HSE gives orthorhombic Pb₃O₄ in Pbam, orthorhombic a computed largest gap near EF of 1.876 eV and a computed occupied-unoccupied gap of 1.876 eV. When Pb3O4 (red lead, P42/mbc) is measured, the band gap is 2.14 eV.

TM gives A15 Nb₃Rh a DOS near EF (about ±0.4 eV) of 0.900 states/eV per atom.

HSE predicts that a (1 0 0) slab of orthorhombic Ca₃Ag₂Zn in Cmmm, orthorhombic (10.2 Å film) has a computed energy gap of 0.00 eV.

HSE gives the (100) surface of Fe2NiGa in I4/mmm (3.5 Å film) a DOS near EF (about ±0.2 eV) of 0.336 states/eV per atom, a DOS spin polarization near EF of -20.03 % and a maximum atom-resolved spin moment of 3.155 Bohr magnetons.

GGA-PBEsol gives a neutral H interstitial in MgLa2Sn8 in P4/mmm (33-atom cell, from the pure elements) (remark: doubtful) a defect formation enthalpy ΔHf of 0.43 eV.

r²SCAN+rVV10 predicts that a substitutional Pb impurity at the In site (Pb_In) in cubic CaYAgIn in F4̄3m, cubic (1 in 8) has a ΔE_sub of -0.42 eV.

PBEsol+DMFT gives Co substituting for Fe in WFe4Zn in F-43m (1 in 16) a maximum PM-phase persistent d-shell moment of 0.953 Bohr magnetons and a highest instantaneous on-site magnetic moment of the d electrons of 1.996 Bohr magnetons.

r²SCAN predicts that the (010) surface of Mg4La2PtAg in Amm2 (8.8 Å film) has a work function of 3.23 eV.

HISS gives Si4CSn3 in Cm a computed energy gap of 0.00 eV.

r²SCAN+rVV10 predicts that tetragonal V₅W₄Cr in P4/mmm, tetragonal has a V/N of 13.9 Å^3/atom.

HISS predicts that a (0 0 1) slab of orthorhombic LaRhIn₂ in Cmcm, orthorhombic (4.0 Å film) has a work function of 3.53 eV.

HSE gives a substitutional Cd impurity at the Ag site (Cd_Ag) in tetragonal MgAg₂SnS₄ in P4̄2m, tetragonal (1 in 8) a computed largest gap near EF of 1.367 eV and a computed occupied-unoccupied gap of 0.000 eV.